First-principles data

[r2SCAN meta-GGA] Mg2Pt2Al3 (C2/m): Pt-site V_zz = 14.7 ×10²¹ V/m², EFG asymmetry parameter η at the Pt site = 0.80
[r²SCAN+rVV10] Pm-3m SrMg(110) on P3121 GeO2(10-11): potential step due to the interface dipole = -1.45 eV
[r²SCAN+U] NbMnMg2O6 (P1, #1): rms displacement of Mg along the a axis at 298 K = 0.071 Å, rms displacement u_rms of Mg along [010] at T = 298 K = 0.071 Å, rms displacement of Mg along c at 298 K = 0.072 Å, rms displacement of Mn along the a axis at 298 K = 0.057 Å, rms displacement u_rms of Mn along [010] at T = 298 K = 0.059 Å, rms displacement of Mn along c at 298 K = 0.056 Å
[r2SCAN meta-GGA] RuTiRhSe4 (Cm, #8): Curie temperature = 23 K, mean-field transition temperature T_MF = 30 K, Curie-Weiss temperature θ_CW = 30 K
[r²SCAN with spin–orbit coupling] FeWV2 (Pmma, #51): W orbital magnetic moment (spin quantization axis along c) = -0.014 Bohr magnetons, Fe orbital magnetic moment (spin quantization axis along c) = 0.054 Bohr magnetons, orbital contribution to the W magnetic moment with spins oriented along the a axis = -0.012 Bohr magnetons
[r2SCAN meta-GGA] In2Au4K (I4/mcm, #140): size of the Au NMR quadrupolar coupling C_Q = 238 MHz, highest pure quadrupole resonance frequency of gold = 136 MHz
[r2SCAN meta-GGA] IrZn2CaO6 (C2/c, #15): Ir-site V_zz = -16.8 ×10²¹ V/m², EFG asymmetry parameter η at the Ir site = 0.20, size of the Ir NMR quadrupolar coupling C_Q = 332 MHz, highest pure quadrupole resonance frequency of iridium = 167 MHz
[r²SCAN+rVV10] Cu3VSe4(100) (P-43m) covered by WO3(001) (P4/nmm): work per unit area to separate the interface into two free surfaces = 0.39 J/m², potential step due to the interface dipole = 0.03 eV
[r²SCAN with HSE06 band edges] MgTi2O10P2 (P21/c, #14), Nb at the Ti position, at the defect's most favorable μ limit (remark: further charges may be stable): formation energy E_f of the defect with charge +1 for a Fermi level at the top of the valence band = -3.51 eV, formation energy E_f of the defect with charge 0 for a Fermi level at the top of the valence band = 0.67 eV
[r2SCAN meta-GGA] AlRhPt2 (Cmmm, #65): Pt-site V_zz = 11.3 ×10²¹ V/m², EFG asymmetry parameter η at the Pt site = 0.84
[r²SCAN with spin–orbit coupling] GaMn2B2 (Cmmm, #65): MCA constant = 0.084 MJ/m³, magnetocrystalline anisotropy energy = 0.013 meV per magnetic atom
[r²SCAN+rVV10] PaAuBa2Te5 (Cmc21, #36): Au-site V_zz = 14.1 ×10²¹ V/m², EFG asymmetry parameter η at the Au site = 0.59, size of the Au NMR quadrupolar coupling C_Q = 187 MHz, highest pure quadrupole resonance frequency of gold = 98.8 MHz
[r²SCAN+rVV10] BaTe2 (barium ditelluride) (C2/m, #12): ΔE_hull = 67 meV/atom
[r2SCAN meta-GGA] PdAuZn (I4mm): size of the Au NMR quadrupolar coupling C_Q = 41.1 MHz, highest pure quadrupole resonance frequency of gold = 20.5 MHz
[r²SCAN with spin–orbit coupling] Zn2Rh4FeTi (P4/mmm, #123): Fe orbital magnetic moment (spin quantization axis along c) = 0.058 Bohr magnetons, Rh orbital magnetic moment (spin quantization axis along c) = 0.020 Bohr magnetons, orbital contribution to the Fe magnetic moment with spins oriented along the a axis = 0.061 Bohr magnetons, orbital contribution to the Rh magnetic moment with spins oriented along the a axis = 0.018 Bohr magnetons
[r²SCAN+rVV10] MnZn4Te4Se (I-4, #82): Zn root mean square displacement (1D RMSD) at 298 K = 0.124 Å, Mn root mean square displacement (1D RMSD) at 298 K = 0.125 Å, Te root mean square displacement (1D RMSD) at 298 K = 0.109 Å, Se root mean square displacement (1D RMSD) at 298 K = 0.103 Å
[r²SCAN+rVV10 and r²SCAN] In2CdSiAs4 (I-42m, #121): polaron-renormalized hole effective mass = 0.41 m₀
[DD-RSH-CAM] Au2BaP4 (Fddd, #70), missing P atom (remark: further charges may be stable): (+/-) level relative to the valence band maximum = 0.25 eV, (+/-) level's depth below the conduction band minimum = 0.40 eV
[r2SCAN meta-GGA] InAu3Pd3 (R-3m, #166): size of the Au NMR quadrupolar coupling C_Q = 231 MHz, highest pure quadrupole resonance frequency of gold = 116 MHz
[DD-RSH-CAM] Sc2GeSe4 (Fd-3m, #227), interstitial H: (+/-) level relative to the valence band maximum = 0.23 eV, (+/-) level's depth below the conduction band minimum = 1.04 eV
[r2SCAN meta-GGA] Pt6Co5Cr (Immm, #71): mean net atomic charge of Cr from Bader analysis = 1.11 e, mean net atomic charge of Co from Bader analysis = 0.55 e, mean net atomic charge of Pt from Bader analysis = -0.65 e
[r²SCAN+rVV10 shifted to the HSE06 gap] Tl3La2NpSe6 (C2/m): optical absorption coefficient for vertical transitions at a wavelength of 589 nm = 0.00 per μm, ideal PCE at 0.5 μm absorber thickness (direct transitions only) = 19.4 %
[r²SCAN with HSE06 band edges] Zr3N4 (Pnma), Nb on Zr's site, site 4c at 0.07 0.25 0.12, in equilibrium with the phases into which the crystal would decompose (remark: further charges may be stable): defect formation energy at mid-gap = -0.32 eV
[r²SCAN with HSE06 band edges] SbO5As (P212121, #19), As antisite on the Sb site, at the defect's most favorable μ limit: formation energy E_f of the defect with charge +1 for a Fermi level at the top of the valence band = -0.76 eV, formation energy E_f of the defect with charge 0 for a Fermi level at the top of the valence band = 0.33 eV